Computed values

- Au₂MgSr₂ (P4/mbm): DFT (r2SCAN) abs. cross section per particle volume (small sphere in water, 400–700 nm) 43 μm²/μm³, abs. cross section per particle volume (small sphere in water, 700–1350 nm) 6.3 μm²/μm³
- NpRb₂S₆Y₂ (C2/m): hybrid DFT (HSE06) computed minimum direct energy gap 3.04 eV
- CrGeNbO₆ (P4₂nm): r2SCAN+U shifted to the HSE06 gap threshold energy for direct absorption of 1 per micrometer 3.53 eV, computed E_onset − Eg 0.23 eV, threshold energy for direct absorption of 10 per micrometer 4.58 eV, α_direct at λ = 589 nm 0.00 per μm, ideal solar cell efficiency for a 0.5 μm thick absorber with direct absorption only 0.9 %
- Ba₃CuRh (P2₁/m): DFT (r2SCAN) elastic constant C44 11.6 GPa, elastic constant C55 7.7 GPa, elastic constant C66 5.5 GPa, elastic constant C15 5.5 GPa, elastic constant C25 -2.4 GPa, elastic constant C35 -2.6 GPa
- La₂NiRh₃Sb₄ (P4̄m2): DFT (r2SCAN) average Bader volume of La 22.5 Å^3, average Bader volume of Ni 15.8 Å^3, average Bader volume of Rh 21.0 Å^3, average Bader volume of Sb 22.9 Å^3
- CaIr₅Zr₄ (P4/mmm): DFT (r2SCAN) bare Drude plasma energy 4.74 eV, lowest bare plasma energy over all polarisations 3.97 eV, lowest plasmon energy 13.61 eV, −Re(ε)/Im(ε) at a wavelength of 633 nm 0.23, solar absorptance of an opaque sample 41 %, light transmittance τv of a 10 nm layer 39 %
- Ga(IO3)3 (P63): DFT (r2SCAN) n(O 2p) per atom summed over filled states 4.9, centre of gravity of the occupied O 2p states with respect to the top of the valence band -2.14 eV
- In₈Pd₄Y (I4/mmm): DFT (r2SCAN) n(In 5p) per atom summed over filled states 2.1, band center ε_5p − EF of occupied In states -3.70 eV
- GeMn₅Si₂ (Amm2): DFT (r2SCAN) electric field gradient (EFG) Vzz at germanium nuclei 8.54 ×10²¹ V/m², germanium electric field gradient (EFG) asymmetry parameter 0.86, magnitude of the Ge quadrupole coupling constant 40.5 MHz, highest pure quadrupole resonance frequency of germanium 6.32 MHz
- I₄KNaTl₂ (P2/m): r2SCAN+SOC hole-band spin splitting 0.00 meV, coefficient α of the SOC-induced valence-band spin splitting 0.00 eV Å, conduction-band spin splitting 0.00 meV, linear spin-splitting coefficient of the conduction band 0.00 eV Å
- In₂SnY (P4/mmm): DFT (r2SCAN) B0 62 GPa
- CoGeTi₄ (P4/mcc): DFT (r2SCAN) bare Drude plasma energy 2.08 eV, lowest bare plasma energy over all polarisations 1.97 eV, lowest plasmon energy 17.41 eV, solar absorptance of an opaque sample 44 %, light transmittance τv of a 10 nm layer 23 %, spectral width of the indefinite-permittivity range 0.00 eV
- Sc8Sb (I4/mmm): DFT (r2SCAN) average Bader volume of Sc 20.7 Å^3, average Bader volume of Sb 40.0 Å^3
- ErCu3Fe4O12 (Im-3): r2SCAN+U Cu–O nearest-neighbor distance 1.87 Å, Fe–O nearest-neighbor distance 1.99 Å, Er–O nearest-neighbor distance 2.56 Å
- Sc4AuGeC (Cmcm): DFT (r2SCAN) n(Sc 3d) per atom summed over filled states 1.8, band center ε_3d − EF of occupied Sc states -1.98 eV, n(Au 5d) per atom summed over filled states 9.6, band center ε_5d − EF of occupied Au states -4.90 eV, n(Ge 4s) per atom summed over filled states 1.5, band center ε_4s − EF of occupied Ge states -8.31 eV
- IrLa₈Pt₂Ru (P2/m): DFT (r2SCAN) electronic DOS at the Fermi energy 0.79 per eV per atom
- GaGdRh₂Y (Imm2): DFT (r2SCAN) cell volume per atom 20.1 Å^3/atom
- In₃IrSc₃Sn₂ (P6̄2m): DFT (r2SCAN) Im ε_inter at ħω = 3 eV 22, Im ε_inter at ħω = 5 eV 8.4
- Ag₈Se₆Ti (Pmn2₁): DFT (r2SCAN) r2SCAN-calculated gap in the absence of spin-orbit effects 0.87 eV
- CoZn4 (I4/m): DFT (r2SCAN) average Co Bader charge -0.21 e, average Zn Bader charge 0.05 e
- Ca₂Si (P6₃/mmc): DFT (r2SCAN) cell volume per atom 26.0 Å^3/atom
- Ir₃Ni (R3̄m): DFT (r2SCAN) Im ε_inter at ħω = 3 eV 18, Im ε_inter at ħω = 5 eV 6.8
- Co3NiPt4 (I4/mmm): DFT (r2SCAN) Co–Pt nearest-neighbor distance 2.63 Å, Ni–Pt nearest-neighbor distance 2.64 Å
- Cu₃MoS₄ (P4̄3m): DFT (r2SCAN) reflectance at 450 nm 38 %, reflectance at 550 nm 30 %, reflectance at 633 nm 25 %, reflectance at 650 nm 28 %
- Mg₃O₄V (P2/c): r2SCAN+U elastic constant C46 1.3 GPa
- GaOSr₃ (Pm3̄m): r2SCAN+rVV10 unscreened plasma frequency 2.13 eV, r.m.s. Fermi speed 3.29 ×10⁵ m/s, λ × ρ0 42.5 ×10⁻¹⁶ Ω m²
- InLiMo₃O₈ (P3m1): r2SCAN+U shear modulus G 93.2 GPa, modulus of elasticity 240 GPa, ν 0.29, calculated density 6.23 g/cm³, bulk modulus B 186 GPa, elastic anisotropy (universal index) 0.30
- C₂₆H₄₆O₄ (P1̄): r2SCAN+rVV10 ΔHf -0.22 eV per atom
- In₁₅Mg₄Sr (P4/mmm): DFT (r2SCAN) spectral width of the indefinite-permittivity range 0.00 eV, avg. Im ε_inter for λ from 800 to 2500 nm 92
- Y3Al5 (Cmcm): DFT (r2SCAN) (remark: metallic, and in good metals electrons carry most of the heat) ratio of bulk modulus to shear modulus 2.25, longitudinal sound velocity vL 5.46 km/s, shear sound velocity 2.89 km/s, average acoustic velocity 3.23 km/s, ΘD 342 K, lower limit of lattice thermal conductivity 0.79 W m⁻¹ K⁻¹
- PdTi₃Zn₂ (Pmmm): DFT (r2SCAN) (remark: metallic, and in good metals electrons carry most of the heat) ratio of bulk modulus to shear modulus 2.27, longitudinal sound velocity vL 5.46 km/s, shear sound velocity 2.88 km/s, average acoustic velocity 3.22 km/s, ΘD 385 K, lower limit of lattice thermal conductivity 1.0 W m⁻¹ K⁻¹
- AgIrScZr (F4̄3m): DFT (r2SCAN) real part of the dielectric function at 633 nm -0.46, imaginary dielectric function ε2(633 nm) 10